Calculated properties

AlPN2 in Pmma
functional: DFT (PBE)
average DOS within approximately ±0.2 eV of the Fermi level: 0.256 states/eV per atom

SmLaSb2Te2 in P4mm, +1.5% biaxial strain in the (100) plane, other dimensions held
functional: PET-OMat-S (machine-learned potential)
total energy per atom referenced to zero strain: 4.871 meV atom⁻¹
avg. in-plane stress (+ = tension): 1.647 GPa

CaZnO2 in Cmmm
functional: MACE-MPA-0 (machine-learned potential)
incompressibility: 83 GPa

FeNiB in Ima2, +1.2% biaxial strain in the (001) plane
functional: DFT (PBEsol)
average DOS within approximately ±0.2 eV of the Fermi level: 0.776 states/eV per atom
spin polarisation near the Fermi level: -33.97 %
largest local spin magnetic moment μ_spin: 1.863 μ_B
total energy per atom referenced to zero strain: 2.857 meV atom⁻¹
avg. in-plane stress (+ = tension): 4.527 GPa

Al4PAs2Sb in Pmm2
functional: r2SCAN meta-GGA
longitudinal acoustic velocity (polycrystalline average): 6.030 km s⁻¹
shear sound speed (polycrystalline): 3.460 km s⁻¹
θD from elastic constants: 398.2 K

CuSnAl2S5 in P3m1, at 8 GPa
functional: DFT (PBE)
average DOS within approximately ±0.2 eV of the Fermi level: 0.327 states/eV per atom

Nb2TiN3 in I4/mmm
functional: SevenNet-0 (machine-learned potential)
remark: without LO-TO splitting
maximum zone-center phonon frequency (no LO-TO splitting): 632 cm-1

NbW3 in Pm-3m
functional: DFT (PBE)
cell volume per atom: 16.9 Å³/atom

CsRbGa6 in Cm
functional: SevenNet-l3i5 (machine-learned potential)
cell volume per atom: 26.5 Å³/atom

Ti2MoN3 in P-3m1
functional: LAK
average DOS within approximately ±0.2 eV of the Fermi level: 0.484 states/eV per atom

FeTe2 in P63/mmc
functional: DFT (PBE)
net magnetic moment μ: 0.57 μ_B/atom

MgPbPt6O8 in Pm-3
functional: MACE-MPA-0 (machine-learned potential)
ΔEf: -0.84 eV/atom